bare W(110) surface, reaction [C4H7O]* + Mo(cht)(CO)3 → [C4H7O]Mo(cht)(CO)2* + CO (Mo(cht)(CO)3 = tricarbonyl(cycloheptatriene)molybdenum) at a full inhibitor layer of butanal (bound by butanal → C4H7O* + ½ H2; 4.0 per nm²), 1.48 nm² cell by optB88-vdW//r2SCAN+rVV10 (remark: not checked against measurements; a spectator ligand has slipped on or left its metal; an unconfirmed saddle; the top may be a constrained point on the way into the layer) -> transition-state energy relative to the separated reactants 1.89 eV, activation energy from the adsorbed state 2.60 eV
bare Ru(0001) surface, reaction [C6H5S]* + Hf(NMe2)4 → NMe2* + [C6H5S]Hf(NMe2)3* (Hf(NMe2)4 = tetrakis(dimethylamido)hafnium) at a full inhibitor layer of benzenethiol (bound by PhSH → C6H5S* + ½ H2; 1.9 per nm²), 1.57 nm² cell by optB88-vdW//r2SCAN+rVV10 (remark: not checked against measurements; from a constrained structure, not a true saddle) -> transition-state energy relative to the separated reactants 0.54 eV, activation energy from the adsorbed state 1.55 eV
bare TiN(100), reaction [C6H5N]H* + ZnEt2 → [C6H5N]ZnEt* + C2H6 (ZnEt2 = diethylzinc) at a full inhibitor layer of aniline (bound by aniline → C6H6N* + ½ H2; 4.5 per nm²), less one molecule per cell,, 1.78 nm² cell by rev-vdW-DF2//r2SCAN+rVV10 (remark: not checked against measurements) -> transition-state energy relative to the separated reactants 1.04 eV, energy of the separated products relative to the separated reactants -1.16 eV
a-HfO2 with a surface OH coverage of 6.7 per nm², reaction O-H* + InMe3 → O-InMe2* + CH4 (InMe3 = trimethylindium) at a full inhibitor layer of aniline (bound by aniline + OH* → C6H6N* + H2O; 4.2 per nm²), less one molecule per cell,, 1.19 nm² cell by optB88-vdW//r2SCAN+rVV10 (remark: not checked against measurements; one patch of a glass that a learned potential made) -> transition-state energy relative to the separated reactants -0.37 eV, activation energy from the adsorbed state 0.51 eV, increase in TS energy caused by the inhibitor, relative to the uninhibited surface, each at its best site 0.37 eV, energy change of reaction from isolated reactants to adsorbed products -2.17 eV, energy of the separated products relative to the separated reactants -1.92 eV